PBE0-D3(BJ)//ωB97X-D3(BJ) run on Mo(CH2CHCHCH2)2 + N2O → MoO(CH2CHCHCH2)2 + N2 (O transfer, gas phase) (remark: the same calculation in ωB97M-V missed its lab check on activation energies; a far lower saddle may exist) finished: activation enthalpy ΔH‡ at 298 K for the singlet pathway from isolated reactants = -21.1 kJ/mol
PW6B95-D3(BJ)//ωB97X-D3(BJ) run on protolytic ligand substitution of RuCl4(g) with (CH3)2NNH2(g) that produces Ru(CH3N(CH3)NH)Cl3(g) and releases HCl(g) (remark: the same calculation in ωB97M-V missed its lab check on activation energies; a ground state's spin is unsure) finished: activation enthalpy ΔH‡ at 298 K for the singlet pathway from isolated reactants = -62.7 kJ/mol
ωB97M-V//ωB97X-D3(BJ) run on gas-phase proton-transfer reaction TaCl4F + HF → TaCl3F2 + HCl (remark: this method missed its lab check on activation energies) finished: activation enthalpy ΔH‡ at 298 K for the singlet pathway from isolated reactants = -10.5 kJ/mol
PBE0-D3(BJ)//ωB97X-D3(BJ) run on the gas-phase protolysis Zr(OH)2Cl2 + H2O → Zr(OH)3Cl + HCl (remark: the same calculation in ωB97M-V missed its lab check on activation energies; the saddle lies below the separated products) finished: activation enthalpy ΔH‡ at 298 K for the singlet pathway from isolated reactants = 17.9 kJ/mol